Within r²SCAN ΔSCF, vanadium (V, which isn't a vacancy) on Hf's site in HfSiO4 (I41/amd) (charge +1, atom: O with 1 Si at 1.66 Å, 1 V at 1.96 Å and 1 Hf at 2.37 Å, 2.0 Å from the defect) (remark: such values missed their lab check) is found to have a core-level O 1s binding-energy shift (relative to the perfect crystal) of 0.28 eV, an initial-state part of the O 1s shift (relative to the perfect crystal) of 1.02 eV and a final-state (screening) part of the O 1s shift (relative to the perfect crystal) of -0.74 eV.